First-principles data

1. L11 NiCu [R-3m]: GGA-PBEsol cell volume per atom 10.8 Å3/atom
2. Nb3CrN4 [No. 44]: PET-MAD-S 1.6 (machine-learned potential) cell volume per atom 10.3 Å3/atom